{"compound": "the reaction NH3* + F* → NH2* + HF* on Mo(110) precovered with 10.7 F per nm²", "system": "1.12 nm² cell", "method": "rev-vdW-DF2", "remark": "this method missed its lab check on clean surfaces' barriers; the layer rearranges into a higher form than its reference, and a lower one may exist; the layer has a lower arrangement that the search missed", "activation barrier from reactants adsorbed at infinite separation [eV]": 1.13}
{"compound": "reaction RuH2* + H* → RuH* + H2* on the Ru(0001) surface", "method": "RPBE//rev-vdW-DF2", "activation barrier from reactants adsorbed at infinite separation [eV]": 0.96}
{"compound": "reaction CH2CO* + O* → CHCO* + OH* on the Rh(111) surface", "method": "optB88-vdW//rev-vdW-DF2", "remark": "the same calculation in rev-vdW-DF2 missed its lab check; a lower path, on which other bonds change too, may exist", "activation barrier from reactants adsorbed at infinite separation [eV]": 1.45}
{"compound": "reaction CCH2CH2C* + O* → CCH2CHC* + OH* on the Ir(111) surface", "method": "rev-vdW-DF2", "remark": "this method missed its lab check", "activation barrier from reactants adsorbed at infinite separation [eV]": 1.65}